SnInAg5 in No. 15, Sn_In[0], 28-atom supercell, referenced to the pure elements by r²SCAN -> formation energy 0.39 eV
Fr3RbCu3Ag in Fmmm by HSE06 -> theoretical band gap 0.00 eV
Pt3ZrMg2 in No. 164, Cd_Mg (site 3 of 3), sublattice concentration 1/12 by GGA-PBEsol -> substitution energy 0.81 eV
Be2SeTe in No. 122 by GGA-PBEsol -> formation energy -0.56 eV per atom